Calculated properties

SnSiF6 (R-3m) was studied in r2SCAN+rVV10, where its G-modulus equals 23 GPa and its Young's modulus equals 62 GPa.

Within r2SCAN, Rb2VSe3 (C2/m) is found to have a G-modulus of 6 GPa and a Young's modulus of 15 GPa.

Ni3RhPt2 (P4/mmm) was studied in r2SCAN, where its G-modulus equals 103 GPa and its Young's modulus equals 269 GPa.

ScTi3Ni3Pt9 (C2/m) was studied in r2SCAN, where its G-modulus equals 104 GPa and its Young's modulus equals 271 GPa.

Within r2SCAN, FeCoSi2 (P21) is found to have a G-modulus of 145 GPa and a Young's modulus of 361 GPa.

Nb3Ir5 (I4/mmm) was studied in r2SCAN, where its G-modulus equals 172 GPa and its Young's modulus equals 434 GPa.

Within r2SCAN, Cu2MgSnSe4 (I-4) is found to have a G-modulus of 23 GPa and a Young's modulus of 60 GPa.

Within r2SCAN, Ba3O(TeO3)2 (P2/c) is found to have a G-modulus of 21 GPa and a Young's modulus of 54 GPa.

ScNi4Si (P6_3/mmc) was studied in r2SCAN, where its G-modulus equals 78 GPa and its Young's modulus equals 204 GPa.

Within r2SCAN+rVV10, CdSb2O6 (P-31m) is found to have a G-modulus of 57 GPa and a Young's modulus of 149 GPa.

Mn2Co2Ni2SnGe (Amm2) was studied in r2SCAN, where its G-modulus equals 75 GPa and its Young's modulus equals 194 GPa.

Zn3V2O8 (P2_1/c) was studied in r2SCAN+U, where its G-modulus equals 27 GPa and its Young's modulus equals 70 GPa.

ZnV2O6 (P-1) was studied in r2SCAN, where its G-modulus equals 51 GPa and its Young's modulus equals 129 GPa.

Within r2SCAN, IrZn2 (I4/mmm) is found to have a G-modulus of 69 GPa and a Young's modulus of 183 GPa.

Within r2SCAN, HfWNi6 (P63/mmc) is found to have a G-modulus of 86.3 GPa and a Young's modulus of 230 GPa.

BaCePd2 (Pmmn) was studied in r2SCAN, where its G-modulus equals 14 GPa and its Young's modulus equals 38 GPa.

Within r2SCAN+rVV10, KBa7Fe3GeS16 (Pm) is found to have a G-modulus of 18 GPa and a Young's modulus of 47 GPa.

V2O5 (P1) was studied in r2SCAN+rVV10, where its G-modulus equals 47 GPa and its Young's modulus equals 121 GPa.

Within r2SCAN+U, orthorhombic CrVO4 is found to have a G-modulus of 63 GPa and a Young's modulus of 159 GPa.

Hf3TaC4 (C2/m) was studied in r2SCAN, where its G-modulus equals 215 GPa and its Young's modulus equals 510 GPa.

Ba4Ge3O10 (C2/c) was studied in r2SCAN, where its G-modulus equals 26 GPa and its Young's modulus equals 67 GPa.

Within r2SCAN, Ti4CuO2 (Cmcm) is found to have a G-modulus of 96 GPa and a Young's modulus of 247 GPa.

Cu2ZnSiSe2S2 (C2) was studied in r2SCAN, where its G-modulus equals 35 GPa and its Young's modulus equals 91 GPa.

ZnMnO2 (Pna2_1) was studied in r2SCAN, where its G-modulus equals 30 GPa and its Young's modulus equals 84 GPa.

SbAs7S6 (Pm) was studied in r2SCAN+D4, where its G-modulus equals 5 GPa and its Young's modulus equals 14 GPa.

YBiMg2O6 (R3) was studied in r2SCAN, where its G-modulus equals 74 GPa and its Young's modulus equals 186 GPa.

Within r2SCAN, LiMg4CoF12 (P2_12_12) is found to have a G-modulus of 39 GPa and a Young's modulus of 102 GPa.

Within r2SCAN, NbRuBe (Pmma) is found to have a G-modulus of 147 GPa and a Young's modulus of 365 GPa.

La5Sc3Ti3O18 (P-1) was studied in r2SCAN, where its G-modulus equals 84 GPa and its Young's modulus equals 217 GPa.

Within r2SCAN, Nd5NSe4 (C2/m) is found to have a G-modulus of 46 GPa and a Young's modulus of 116 GPa.

Within r2SCAN, Rb4Hf2B7N7F12 (P3) is found to have a G-modulus of 27 GPa and a Young's modulus of 68 GPa.

Within r2SCAN+rVV10, CsNb3O6 (R-3) is found to have a G-modulus of 39 GPa and a Young's modulus of 102 GPa.